First-principles data

rhombohedral BaTiO3 in R3m
functional: HSE06+D3
theoretical band gap: 3.83 eV
expt.: BaTiO3 (perovskite, P4mm): band gap 3.3 eV (approximate)

cubic Rb₂SiF₆ (rubidium hexafluorosilicate) in Fm3̄m, cubic
functional: G0W0 with spin-orbit coupling
theoretical band gap: 12.66 eV

hexagonal Li₄OBr₂ in P6̄, hexagonal
functional: r2SCAN+rVV10
theoretical band gap: 4.14 eV

rhombohedral Ba₂SrTeO₆ in R3̄, rhombohedral
functional: HSE06
theoretical band gap: 5.38 eV